Simulation summary

At the transition-state theory on r2SCAN+rVV10 level, bis(2,4-dimethylpentadienyl)ruthenium adsorbed on a full inhibitor layer of bis(dimethylamino)dimethylsilane (bound by SiMe2(NMe2)2 → SiC6H17N2* + ½ H2; 1.9 per nm²), less one molecule per cell, on clean (0001) facet of Ru (1.57 nm² periodic slab model) (remark: not checked against measurements; with estimated vibrations) shows an Arrhenius E_a for molecular desorption at 250 °C of 1.10 eV, a log10(A_des / s⁻¹) for molecular desorption at 250 °C of 19.7, a log10 k_des (k_des in s⁻¹) for desorption of the intact molecule at 150 °C of 6.5, a log10 k_des (k_des in s⁻¹) for desorption of the intact molecule at 250 °C of 9.0 and a log10 k_des (k_des in s⁻¹) for desorption of the intact molecule at 350 °C of 10.7.